Calculated properties

1. In3Ag3Y2Gd [Amm2, orthorhombic]: GGA-PBEsol longest In–X distance (X = first-shell neighbor) 3.433 Å